rock salt PbSe (Fm3̄m), silicon-for-lead substitution by r2SCAN+rVV10 -> nearest-neighbor Si-Se distance (charge state +2) 2.28 angstrom, distance of the Si atom from the lattice site, charge +2 0.82 angstrom
MgZn7Se8 (F-43m), interstitial Si, an ordered alloy by DD-RSH-CAM -> nearest-neighbor Si-Se distance (charge state +2) 2.54 angstrom, nearest-neighbor Si-Zn distance (charge state 0) 2.29 angstrom, nearest-neighbor Si-Se distance (charge state -1) 2.27 angstrom, nearest-neighbor Si-Se distance (charge state -2) 2.29 angstrom